Ag3Ga2FeSeS5 (P1) / r2SCAN / volume: 21.9 Å³ per atom
RhCo7 (P-6m2), -1.2% biaxial strain in the (11-20) plane / r2SCAN / volume: 11.0 Å³ per atom
TiTa2 (No. 194) / r2SCAN / volume: 18.6 Å³ per atom
La2Fe2CoPtB4 (No. 21), +0.75% uniaxial strain along [001] / HSE06 / volume: 14.0 Å³ per atom